Simulation summary

When the etch step CF3I(g) → CF3 (on 1 O) + I (on 1 Al), with the surface's O-Al and O-Al formed (CF3I breaking its C-I bond) on pristine α-Al2O3(0001) (1.37 nm² cell) is calculated with r²SCAN+rVV10 (remark: the saddle may be that of another motion), the change in the cell's outward dipole (at the transition state, from the surface before the step) is 0.07 e Å. When the etch step (*O)2SiF2 + HF(g) + H2O(g) → (*O)SiF3 + *OH + H2O(g) (HF breaking the Si-O back bond, with H2O as the proton's relay; once the site has reacted with 2 HF) on bare α-quartz SiO2(0001) closed by siloxane bridges (1.44 nm² cell) is calculated with r²SCAN+rVV10, the change in the cell's outward dipole (at the transition state, from the surface before the step) is 0.00 e Å and the change in the cell's outward dipole (after the step, with any gaseous product gone, from the surface before the step) is 0.10 e Å. We ran r²SCAN+rVV10 on the etch step CHF3(g) → CHF2 (on 1 As) + F (on 1 Ga) (CHF3 breaking its C-F bond) on clean In0.5Ga0.5As(110) surface (1.46 nm² cell) (remark: the alloy is an ordered stand-in) and found that its change in the cell's outward dipole (at the transition state, from the surface before the step) is 0.03 e Å and its change in the cell's outward dipole (with the products adsorbed, from the surface before the step) is -0.28 e Å. When the etch step (*N)2(*NH)Si(OH) + HF(g) → (*N)2(*NH)SiF + H2O(g) (HF replacing OH) on β-Si3N4(0001) with 6.0 OH and 6.0 NH per nm² (1.50 nm² cell) is calculated with r²SCAN+rVV10 (remark: the surface is metastable, as it has a lower form), the change in the cell's outward dipole (after the step, with any gaseous product gone, from the surface before the step) is 0.04 e Å. We ran r²SCAN+rVV10 on the etch step (*Ge)2(*GeH)GeI + HI(g) → (*Ge)2GeI2 + *GeH2 (HI breaking the Ge-Ge dimer bond) on Ge(100)-(2×1), with one H on each dimer atom (1.28 nm² cell) and found that its change in the cell's outward dipole (after the step, with any gaseous product gone, from the surface before the step) is 0.00 e Å. We ran r²SCAN+rVV10 on the etch step (*Ge)(*Si)Ge(OH)2 + H2O(g) + H2O(g) → (*Si)Ge(OH)3 + *GeH + H2O(g) (H2O breaking the Ge-Ge back bond, with a second H2O as the proton's relay; once the site has reacted with 1 H2O) on (2×1)-reconstructed Si0.5Ge0.5(100) surface with each dimer atom terminated by one hydrogen atom (at the Ge that starts bonded to O at 1.79, O at 1.80, Si at 2.40 and Ge at 2.44 Å, whose 2.44 Å bond breaks, 1.22 nm² cell) (remark: one random arrangement of the alloy) and found that its change in the cell's outward dipole (at the transition state, from the surface before the step) is 0.11 e Å and its change in the cell's outward dipole (after the step, with any gaseous product gone, from the surface before the step) is 0.07 e Å. When the reaction Cl(g) + H* → HCl(g) (abstraction by a radical) at a surface Si atom on H-terminated Si(111) (1.15 nm² cell) is calculated with r²SCAN+rVV10 (remark: other bonds change too), the change in the cell's outward dipole (after the step, with any gaseous product gone, from the surface before the step) is -0.01 e Å. We ran r²SCAN+rVV10 on the etch step (*Si)2(*SiF)SiF → the surface without it + SiF2(g) (SiF2 leaving, with its neighbour's F; biaxially strained by -2%) on Si(100)-(2×1), with one F on each dimer atom (1.14 nm² cell) (remark: the saddle covers only part of the step) and found that its change in the cell's outward dipole (at the transition state, from the surface before the step) is 0.06 e Å and its Hirshfeld charge of the reacting F atom (at the transition state) is -0.14 e.